First-principles data

With GGA-PBEsol, we obtain for trigonal barium metatantalate (BaTa2O6) in P-31m ((0001) in-plane biaxial strain of -0.8%) (remark: without LO-TO splitting) a highest-frequency Γ mode without LO–TO splitting of 766 cm⁻¹.

Calculations on tetragonal GaZnTiTa in I-4m2 (constrained to the ZrTiZnGa lattice) with r²SCAN+SOC yield a DOS within ~0.2 eV of EF of 0.598 states/eV per atom and a ⟨vF⟩ of 4.165 10⁵ m/s.